rev-vdW-DF2 predicts that the surface reaction SiCl₄_ads → SiCl₃_ads + Cl_ads on single-crystal Rh(100) (remark: this method missed its lab check; the saddle is mainly another motion than the bond's breaking; further bonds break past the saddle) has an ETS − EIS, with the adsorbed reactant as initial state of 0.08 eV and an apparent activation barrier, referenced to the gas-phase reactant of -0.54 eV.
r2SCAN+rVV10//rev-vdW-DF2 gives the reaction CH3CH(CH3)NCH2* → CH3CH(CH3)NCH* + H* on Al-terminated NiAl(100) (remark: the same calculation in rev-vdW-DF2 missed its lab check) an ETS − EIS, with the adsorbed reactant as initial state of 0.69 eV and an apparent activation barrier, referenced to the gas-phase reactant of -2.28 eV.